{"compound": "Ru (0001), bare", "system": "reaction C6H13S* → C6H13* + S* at a full inhibitor layer of hexanethiol (bound by HexSH → C6H13S* + ½ H2; 5.7 per nm²), 1.57 nm² of surface per supercell", "method": "optB88-vdW//r2SCAN+rVV10", "remark": "r2SCAN+rVV10 missed its lab check on layers' densities and losses; the products may lie far above their lowest places", "reaction energy (to the adsorbed products) [eV]": 0.30}
{"compound": "F⁻ + BrF2 dissociation channel of isolated BrF3⁻", "method": "ωB97M-V//ωB97X-D3(BJ)", "remark": "not checked against measurements", "dissociation energy at 0 K [eV]": 2.30}